tetragonal TaRh₂Ni [P4/mmm], neutral rhodium-on-nickel antisite defect (RhNi), 32-site supercell, all Δμ = 0 relative to the elemental phases; SevenNet-0 (machine-learned potential); E_form -0.5 eV
W2MoSe2Te4 [P-6m2], neutral Se-on-Te antisite (site 1 of 2), 36-atom cell, from the pure elements; rVV10; E_form -0.7 eV
hexagonal Fr₃TeSe [P6̄], neutral selenium vacancy (VSe), 30-site supercell, all Δμ = 0 relative to the elemental phases; HSE (remark: doubtful: it includes the strain energy of another functional's geometry); E_form 1.0 eV
MnZn2WO6 [R3], neutral Mn-on-Zn antisite (6-fold site), 40-atom cell, from the pure elements; GGA-PBEsol (remark: not the ground state); E_form 0.2 eV
tetragonal In₄Ga₂P₃As₃ [P4̄m2], neutral indium-on-arsenic antisite defect (InAs) (next to 4 Ga), 24-site supercell, all Δμ = 0 relative to the elemental phases; GGA-PBEsol (remark: doubtful); E_form 2.1 eV
monoclinic Co₂AgCu₂Al₅ [Cm], neutral copper self-interstitial (Cuᵢ), 30-site supercell, all Δμ = 0 relative to the elemental phases; PET-OMAD-S (machine-learned potential); E_form -0.1 eV
monoclinic Pd₂Au₃Cu [C2/m], neutral gold-on-copper antisite defect (AuCu), 36-site supercell, all Δμ = 0 relative to the elemental phases; GGA-PBEsol; E_form 0.2 eV
trigonal ScInAlN₃ [P3m1], neutral aluminum vacancy (VAl) (site 1 of 2), 36-site supercell, all Δμ = 0 relative to the elemental phases; GGA-PBEsol; E_form 8.6 eV
monoclinic In₃P₂As [Pm], neutral indium-on-arsenic antisite defect (InAs) (site 2 of 2), 24-site supercell, all Δμ = 0 relative to the elemental phases; WC (remark: doubtful: it includes the strain energy of another functional's geometry); E_form 2.0 eV
orthorhombic NaAgN₂O₄ [Fdd2], neutral oxygen vacancy (VO) (3-fold site), 32-site supercell, all Δμ = 0 relative to the elemental phases; WC (remark: doubtful: it includes the strain energy of another functional's geometry); E_form 2.6 eV
orthorhombic Li₂SiO₃ [Cmc2₁], neutral lithium-on-silicon antisite defect (LiSi), 36-site supercell, all Δμ = 0 relative to the elemental phases; DFT-LDA (remark: doubtful: it includes the strain energy of another functional's geometry); E_form 10.2 eV
monoclinic MgZn₅SSe₅ [Cm], neutral selenium vacancy (VSe) (site 1 of 5), 36-site supercell, all Δμ = 0 relative to the elemental phases; GGA-PBEsol; E_form 3.4 eV